{"formula": "a-GaZnO (Ga:Zn = 2:1)", "case": "O atom (bonded to 2 Ga and 1 Zn; 3.34 Å from the defect) at an O vacancy with one H 2.5 Å away (charge -1; as H on metal; the missing O was bonded to 2 Ga and 2 Zn; the metals nearest to the vacant site are Zn at 1.6 Å, Ga at 2.1 Å, Ga at 2.2 Å, Zn at 2.4 Å and Ga at 3.6 Å)", "xc": "HSE06 on r²SCAN geometries", "remark": "such values missed their lab check; a learned potential made the glass; metals trap two of the electrons", "quadrupole coupling C_Q of ¹⁷O [MHz]": 5.72}
{"formula": "amorphous In-Ga oxide (In:Ga = 1:5)", "case": "O atom (bonded to 2 In and 1 Ga; 3.85 Å from the defect) at an O vacancy (charge 0; the missing O was bonded to 2 In and 2 Ga; nearest metals Ga at 1.0 Å, Ga at 2.2 Å, In at 2.2 Å, In at 2.8 Å and Ga at 3.2 Å)", "xc": "HSE06 on r²SCAN geometries", "remark": "such values missed their lab check; a learned potential made the glass", "quadrupole coupling C_Q of ¹⁷O [MHz]": 4.50}
{"formula": "InGaZnO4 (amorphous, low density, 5.24 g/cm³)", "case": "O atom (bonded to 2 Ga and 1 Zn; 2.90 Å from the defect) at an O vacancy (charge 0; the missing O was bonded to 2 Ga and 1 Zn; nearest metals Ga at 1.3 Å, Ga at 1.5 Å, Zn at 3.1 Å, Ga at 3.9 Å and In at 3.9 Å)", "xc": "r2SCAN", "remark": "such values missed their lab check; a learned potential made the glass", "quadrupole coupling C_Q of ¹⁷O [MHz]": 4.07, "field-gradient asymmetry η": 0.80}
{"formula": "amorphous Ga-Zn oxide (Ga:Zn = 1:2)", "case": "O atom (bonded to 2 Ga and 1 Zn; 3.98 Å from the defect) at an O vacancy (charge +2; the missing O was bonded to 2 Ga and 1 Zn; nearest metals Zn at 2.8 Å, Ga at 2.9 Å, Ga at 3.0 Å, Zn at 3.0 Å and Ga at 3.3 Å)", "xc": "r2SCAN", "remark": "such values missed their lab check; a learned potential made the glass; includes a lasting rearrangement of the glass", "quadrupole coupling C_Q of ¹⁷O [MHz]": 5.64, "field-gradient asymmetry η": 0.49}
{"formula": "amorphous multicomponent oxide with In, Ga and Zn cations in a mole ratio of 2:3:1", "case": "O atom (bonded to 3 In and 1 Zn; 2.73 Å from the defect) at an O vacancy holding two H (charge 0; as two H on metals; the missing O was bonded to 1 In and 2 Ga; nearest metals Ga at 2.0 Å, In at 2.1 Å, Ga at 2.5 Å, In at 3.0 Å and Ga at 3.4 Å)", "xc": "LAK on r²SCAN geometries", "remark": "such values missed their lab check; a learned potential made the glass", "quadrupole coupling C_Q of ¹⁷O [MHz]": -1.56}
{"formula": "a-GaZnO (Ga:Zn = 5:1)", "case": "O atom (bonded to 2 Ga and 1 Zn; to 3 Ga and 1 Zn without the defect; 3.68 Å from the defect) at interstitial H (charge -1; as a hydroxyl; nearest metals Ga at 2.3 Å, Ga at 2.6 Å, Ga at 2.7 Å, Zn at 3.0 Å and Ga at 3.2 Å)", "xc": "r2SCAN", "remark": "such values missed their lab check; a learned potential made the glass; metals trap two of the electrons; includes a lasting rearrangement of the glass", "quadrupole coupling C_Q of ¹⁷O [MHz]": 5.13, "field-gradient asymmetry η": 0.52}
{"formula": "a-InZnO (In:Zn = 1:5)", "case": "O atom (bonded to 3 In and 1 Zn; 3.15 Å from the defect) at an O vacancy (charge +2; the missing O was bonded to 3 In and 1 Zn; nearest metals In at 2.3 Å, In at 2.4 Å, In at 2.7 Å, Zn at 2.8 Å and Zn at 3.2 Å)", "xc": "LAK on r²SCAN geometries", "remark": "such values missed their lab check; a learned potential made the glass", "quadrupole coupling C_Q of ¹⁷O [MHz]": -2.37}
{"formula": "a-InGaO (In:Ga = 1:2)", "case": "O atom (bonded to 2 In and 1 Ga; 3.79 Å from the defect) at an O vacancy holding one H (charge -1; as H on metal; the missing O was bonded to 2 In and 2 Ga; nearest metals In at 1.8 Å, Ga at 2.0 Å, In at 2.1 Å, Ga at 2.5 Å and Ga at 3.7 Å)", "xc": "r2SCAN", "remark": "such values missed their lab check; a learned potential made the glass; metals trap two of the electrons, and in HSE06 such forms are almost never as stable as charge +1", "quadrupole coupling C_Q of ¹⁷O [MHz]": 6.06, "field-gradient asymmetry η": 0.47}
{"formula": "amorphous multicomponent oxide with In, Ga and Zn cations in a mole ratio of 1:4:1", "case": "O atom (bonded to 1 In and 2 Ga; 2.58 Å from the defect) at interstitial H (charge -1; as a hydroxyl; nearest metals In at 2.4 Å, Ga at 2.5 Å, Ga at 2.7 Å, In at 2.8 Å and In at 2.8 Å)", "xc": "r2SCAN", "remark": "such values missed their lab check; a learned potential made the glass; metals trap two of the electrons, and in HSE06 such forms are almost never as stable as charge +1; includes a lasting rearrangement of the glass", "quadrupole coupling C_Q of ¹⁷O [MHz]": 5.53, "field-gradient asymmetry η": 0.41}
{"formula": "amorphous multicomponent oxide with In, Ga and Zn cations in a mole ratio of 3:2:1", "case": "O atom (bonded to 2 In and 1 Ga; 2.81 Å from the defect) at interstitial H (charge -1; as a hydroxyl; nearest metals Ga at 2.5 Å, In at 2.7 Å, In at 2.9 Å, In at 2.9 Å and In at 3.0 Å)", "xc": "HSE06 on r²SCAN geometries", "remark": "such values missed their lab check; a learned potential made the glass; it may ionize in a larger cell; metals trap two of the electrons, and in HSE06 such forms are almost never as stable as charge +1; includes a lasting rearrangement of the glass", "quadrupole coupling C_Q of ¹⁷O [MHz]": 5.71}